Compound & Space group & Case & Theory & Remark & Result \\
\hline
electron-impact dissociative attachment of IrClBr gas forming IrCl and Br⁻ & - & - & PBE0-D3(BJ)//ωB97X-D3(BJ) & not checked against measurements & thermochemical reaction threshold ΔE(0 K) 0.26 eV \\
ZrO$_{2}$ (polar orthorhombic, Pca2_1) co-doped with La on 12.5% and Ce on 6.25% of cation sites, with charge-compensating vacancies on 3.12% of the O sublattice & - & zero stress, single Zr$_{26}$La$_{4}$Ce$_{2}$O$_{62}$ SQS, single domain, axis 1 ∥ long axis, axis 3 ∥ P (fluorite reference) & HSE06 & not checked against measurements; the polar phase is strongly distorted & stiffness coefficient C44 69 GPa; stiffness coefficient C55 56 GPa; stiffness coefficient C66 78 GPa \\
Σ9 (221)[1-10] symmetric tilt grain boundary in CsCl-type RuAl & - & - & PBEsol & not checked against measurements & grain boundary energy 1.556 J/m^2 \\
(2×1) phase of Cl-covered Si(001) & - & reaction Si2H6(g) + Cl* → SiH3* + SiH3Cl(g) (exchange with a surface group; the two bonds swap partners) at a surface Si atom, 2.36 nm² surface cell & transition-state theory on HSE06-D3(BJ)//r2SCAN+rVV10 & not checked against measurements & log10 of the reaction rate per free site in s⁻¹ from the gas at 1 Torr and 400 °C -14.3; log10 of the reaction rate per free site in s⁻¹ from the gas at 1 Torr and 600 °C -10.6; log10 of the reaction rate per free site in s⁻¹ from the gas at 1 Torr and 800 °C -8.3; log10 of the reaction rate per free site in s⁻¹ from the gas at 1 Torr and 1000 °C -6.6; log10 of the surface reaction rate constant in s⁻¹, starting from the adsorbed state, at 400 °C -6.5; log10 of the surface reaction rate constant in s⁻¹, starting from the adsorbed state, at 600 °C -2.5 \\
interstitial H near the interface of monoclinic ZrO2(001) on amorphous SiO2 & - & 6.3 Å into the amorphous SiO2 from interface 1, bonded to 1 O at charge +1, bonded to 1 Si at charge -1 & HSE06 & one site in one model; its depth differs with its charge; this method missed its lab check; includes rebonding & total mass-weighted displacement, +1/-1 8.7 amu^½ Å \\
gaseous TiCl(NH3) & - & name: amminechlorotitanium & ωB97M-V//ωB97X-D3(BJ) & a ground state's spin is unsure & Ti 4s contribution to the orbital from which the electron is removed in vertical ionisation 54 %; Ti 3d contribution to the orbital from which the electron is removed in vertical ionisation 41 %; root-mean-square radius of the orbital emptied on vertical ionisation 1.9 Å \\
SH⁻ formation via Se atom loss upon electron attachment to gas-phase Se(SH) & - & - & B2GP-PLYP-D3(BJ)//ωB97X-D3(BJ) & not checked against measurements & thermochemical reaction threshold ΔE(0 K) 0.45 eV \\
a single Ti adatom at a close-packed step of Mo(110) & - & - & r2SCAN+rVV10 & this method missed its lab check on metal adatoms; the slab's magnetism may be an artefact & adatom adsorption energy at the lower step edge, referenced to the isolated atom (negative if bound) -5.506 eV \\
zinc-blende gallium(III) arsenide & F$\bar{4}$3m, #216 & Cu$_{\mathrm{Ga}}$–H$_{\mathrm{i}}$ pair, ground-state configuration in each charge state & r2SCAN & - & relaxation volume in charge state 0 5.1 Å3; (dE_f/dε_∥)_min over orientations, (001) biaxial strain, tension positive, q = 0 -56 meV/%; largest (most positive or least negative) strain derivative of the formation energy among defect orientations, (001) biaxial tension, q = 0 -12 meV/%; strain derivative of the defect formation energy for uniaxial stress along [110] (tensile strain positive), charge state 0, minimum over defect orientations -38 meV/%; dE_f/dε for uniaxial stress ∥ [110] (ε > 0 in tension, q = 0, max. over orientations) 18 meV/% \\
hydroxylated (001) surface of anatase TiO$_{2}$, carrying 4.7 terminal OH per nm², with 3.1 HF per nm² adsorbed & - & reaction HF(g) → HF(surface, split or whole), 1.28 nm² surface cell & HSE06//r2SCAN+rVV10 & not checked against measurements & mean reaction energy between zero coverage and this coverage -1.03 eV; mean ΔE$_{rxn}$ from 1.6 nm⁻² up to this coverage -1.12 eV \\
Ti2N & P42/mnm & Au migration by the interstitial mechanism & r2SCAN & - & μ(Au) at the transition state 0.0 μ_B; defect relaxation volume in the saddle-point configuration 17.9 Å3; d$_{min}$(Au-Ti) at the TS 2.32 Å; d$_{min}$(Au-N) at the TS 2.61 Å \\
nitrogen-doped 4H-SiC (P6_3mc) with [N_C] = 7.6×10²⁰ cm⁻³ (1.56% of that sublattice) & - & periodic neutral impurity centers of 3m symmetry, pseudo-cubic site with a first shell of 4 Si, pristine r2SCAN lattice vectors, non-SOC calculation & LAK on r2SCAN geometries & the same calculation in HSE06 missed its lab check; another form is close in energy, and other methods may prefer it & calculated doping-induced change in the separation of the host-like conduction and valence band edges -0.067 eV \\